DFT results

bis(N,N'-diisopropylacetamidinato)cobalt adsorbed on α-cristobalite SiO2(101) with 4.9 single silanols per nm², coverage 0.61 per nm², intact by r2SCAN+rVV10 -> minimum H-bond length, surface O-H···N (H···acceptor distance) 1.75 Å, largest-magnitude change in Co-N bond length on adsorption (signed) 0.030 Å, largest-magnitude change in C-N bond length on adsorption (signed) 0.026 Å